Simulation summary

Crystal; Case; Functional; Remark; Result
amorphous Si3N4 surface with 4.3 NH2 nm⁻² and 4.3 NH nm⁻²; "(cyclopentadienyl)tris(dimethylamido)hafnium adsorbed on a full inhibitor layer of trichloro(propyl)silane (bound by Si(nPr)Cl3 + H* → SiC3H7Cl2* + HCl; 2.6 per nm²), less one molecule per cell,, supercell area 1.16 nm², p_gas = 10 Pa"; transition-state theory on HSE06-D3(BJ)//r2SCAN+rVV10; "not checked against measurements; one patch of a glass that a learned potential made; the slab has a lower form; with estimated vibrations"; log10 of the equilibrium fractional coverage by the intact molecule, ignoring reactions (250 °C) -8.5
AlN(0001) with 75% of the surface Al atoms bearing NH2 and 25% bearing NH3; trimethoxy(propyl)silane adsorbed, supercell area 1.00 nm², p_gas = 10 Pa; transition-state theory on ωB97M-V//r2SCAN+rVV10; "not checked against measurements; the polar slab has an unscreened field"; log10 of the equilibrium fractional coverage by the intact molecule, ignoring reactions (250 °C) -6.2
amorphous Al2O3 surface bearing 7.2 OH groups per nm²; "Mo(CO)6 adsorbed on a full inhibitor layer of ethanethiol (bound by EtSH + OH* → C2H5S* + H2O; 4.5 per nm²), less one molecule per cell,, supercell area 1.11 nm², p_gas = 10 Pa"; transition-state theory on optB88-vdW//r2SCAN+rVV10; "not checked against measurements; one patch of a glass that a learned potential made; the slab has a lower form; with estimated vibrations"; log10 of the equilibrium fractional coverage by the intact molecule, ignoring reactions (250 °C) -5.4
Cu native-oxide surrogate, Cu2O(100) with 5.6 bridging OH per square nanometer; bis(dimethylamino)dimethylsilane adsorbed, supercell area 1.43 nm², p_gas = 10 Pa; transition-state theory on rev-vdW-DF2//r2SCAN+rVV10; not checked against measurements; log10 of the equilibrium fractional coverage by the intact molecule, ignoring reactions (250 °C) -7.6
bare Ru(0001) surface; "HfCl4 adsorbed on a full inhibitor layer of CF3COOH (bound by CF3COOH → C2O2F3* + ½ H2; 6.3 per nm²), less one molecule per cell,, supercell area 1.57 nm², p_gas = 10 Pa"; transition-state theory on optB88-vdW//r2SCAN+rVV10; "not checked against measurements; with estimated vibrations"; log10 of the equilibrium fractional coverage by the intact molecule, ignoring reactions (250 °C) -9.3
clean TiN(100); "bis(cyclopentadienyl)dihydridomolybdenum adsorbed on a full inhibitor layer of butanethiol (bound by BuSH → C4H9S* + ½ H2; 5.6 per nm²), supercell area 1.78 nm², p_gas = 10 Pa"; transition-state theory on rev-vdW-DF2//r2SCAN+rVV10; "not checked against measurements; the reference layer relaxed to a lower form; with estimated vibrations"; log10 of the equilibrium fractional coverage by the intact molecule, ignoring reactions (250 °C) -10.6
bare Mo(110) surface; "Mo(CO)6 adsorbed on a full inhibitor layer of pyrrole (bound by pyrrole → C4H4N* + ½ H2; 4.6 per nm²), less one molecule per cell,, supercell area 1.54 nm², p_gas = 10 Pa"; transition-state theory on r2SCAN+rVV10; "not checked against measurements; with estimated vibrations"; log10 of the equilibrium fractional coverage by the intact molecule, ignoring reactions (250 °C) -9.9
bare a-HfO2; "MoCl5 adsorbed on a full inhibitor layer of aniline (bound by aniline → C6H6N* + H*; 1.7 per nm²), less one molecule per cell,, supercell area 1.19 nm², p_gas = 10 Pa"; transition-state theory on HSE06-D3(BJ)//r2SCAN+rVV10; "not checked against measurements; one patch of a glass that a learned potential made; the reference layer relaxed to a lower form; with estimated vibrations"; log10 of the equilibrium fractional coverage by the intact molecule, ignoring reactions (400 °C) 0.0
amorphous SiO2 with 4.1 OH per nm²; "(1,3-cyclohexadiene)(p-cymene)ruthenium adsorbed on a full inhibitor layer of acetic acid (bound by AcOH + OH* → C2H3O2* + H2O; 3.4 per nm²), less one molecule per cell,, 1.45 nm² cell, gas at 10 Pa"; transition-state theory on rev-vdW-DF2//r2SCAN+rVV10; "not checked against measurements; one patch of a glass that a learned potential made; the slab has a lower form; with estimated vibrations"; log10 of the equilibrium fractional coverage by the intact molecule, ignoring reactions (250 °C) -7.8
bare Cu(111) surface; "MoCl5 adsorbed on a full inhibitor layer of ethanol (bound by EtOH → C2H5O* + ½ H2; 4.7 per nm²), less one molecule per cell,, supercell area 1.48 nm², p_gas = 10 Pa"; transition-state theory on r2SCAN+rVV10; "not checked against measurements; the inhibitors move aside, over an unknown barrier; with estimated vibrations"; log10 of the equilibrium fractional coverage by the intact molecule, ignoring reactions (400 °C) 0.0
OH-terminated a-MoO3 (4.1 OH/nm²) as a model for molybdenum native oxide; Hf(NO3)4 adsorbed, supercell area 1.46 nm², p_gas = 10 Pa; transition-state theory on ωB97M-V//r2SCAN+rVV10; "not checked against measurements; one patch of a glass that a learned potential made"; log10 of the equilibrium fractional coverage by the intact molecule, ignoring reactions (250 °C) -6.0
bare W(110) surface; "bis(cyclopentadienyl)dihydridomolybdenum adsorbed on a full inhibitor layer of aniline (bound by aniline → C6H6N* + ½ H2; 2.0 per nm²), supercell area 1.48 nm², p_gas = 10 Pa"; transition-state theory on optB88-vdW//r2SCAN+rVV10; "not checked against measurements; with estimated vibrations"; log10 of the equilibrium fractional coverage by the intact molecule, ignoring reactions (250 °C) -0.8